DFT results

| Formula | System | Method | Remark | Standard deviation over atoms of the initial-state Ga 1s shift [eV] | Lowest initial-state Ga 1s binding-energy shift (relative to their mean) [eV] | Highest initial-state Ga 1s binding-energy shift (relative to their mean) [eV] |
|---|---|---|---|---|---|---|
| In-Ga-Zn oxide (amorphous, 1:3:6 metal atomic ratio) | 21 Ga atoms, pristine structure from quench run 5 | DFT-r2SCAN | not checked against measurements; a learned potential made the glass | 0.20 | -0.45 | 0.42 |
| In-Ga-Zn oxide (amorphous, 1:1:4 metal atomic ratio) | 12 Ga atoms, pristine structure from quench run 6 | DFT-r2SCAN | not checked against measurements; a learned potential made the glass | 0.22 | -0.41 | 0.26 |